DFT results

When W at the Σ7 [0001] symmetric tilt grain boundary with (21$\bar{3}$0) boundary plane in hcp Ru (substituting for Ru, 3.28 solute atoms per nm²) is calculated with PBEsol + Landauer transport (remark: the same calculation in r2SCAN missed its lab check on pure metals' clean boundaries; may not be converged), the solute-induced increase in specific grain boundary resistance is 0.116 fΩ m², the specific resistance is 0.695 fΩ m², the 1 − T̄ (T̄ = mean electron transmission probability) is 50.3 % and the conductance per area from the Landauer formula is 0.7239 ×10¹⁵ S/m². When the Ag impurity in the coherent twin boundary (Σ3 [1$\bar{1}$0](111) symmetric tilt) of FCC Cu (substituting for Cu, 1.51 solute atoms per nm²) is calculated with r²SCAN + Landauer transport (remark: this method missed its lab check on pure metals' clean boundaries; the solute hardly binds there; the solute's site lies off the boundary plane; may not be converged), the solute-induced increase in specific grain boundary resistance is 0.0158 fΩ m², the specific resistance is 0.0409 fΩ m², the 1 − T̄ (T̄ = mean electron transmission probability) is 4.37 % and the conductance per area from the Landauer formula is 1.067 ×10¹⁵ S/m². When O in bcc Mo (at the Σ3 (110) twist GB) (interstitial, 4.75 solute atoms per nm²) is calculated with LAK + Landauer transport (remark: the same calculation in r2SCAN missed its lab check on pure metals' clean boundaries; may not be converged), the solute-induced increase in specific grain boundary resistance is 0.475 fΩ m², the specific resistance is 1.27 fΩ m², the 1 − T̄ (T̄ = mean electron transmission probability) is 58.5 % and the conductance per area from the Landauer formula is 0.4616 ×10¹⁵ S/m². When Ti substituting for Ni at the Σ3 (112)[1-10] symmetric tilt grain boundary in CsCl-type NiAl (1.24 solute atoms per nm²) is calculated with r²SCAN + Landauer transport (remark: this method missed its lab check on pure metals' clean boundaries; may not be converged), the solute-induced increase in specific grain boundary resistance is 0.343 fΩ m², the specific resistance is 0.634 fΩ m², the 1 − T̄ (T̄ = mean electron transmission probability) is 39.9 % and the conductance per area from the Landauer formula is 0.6292 ×10¹⁵ S/m². When sulfur at a Σ5 coincidence-site-lattice symmetric tilt boundary in fcc Rh, (310) plane and [001] tilt axis (interstitial, 4.38 solute atoms per nm²) is calculated with r²SCAN + Landauer transport (remark: this method missed its lab check on pure metals' clean boundaries; the solute changed the boundary's structure; may not be converged), the solute-induced increase in specific grain boundary resistance is 0.122 fΩ m², the specific resistance is 0.646 fΩ m², the 1 − T̄ (T̄ = mean electron transmission probability) is 60.5 % and the conductance per area from the Landauer formula is 0.9355 ×10¹⁵ S/m².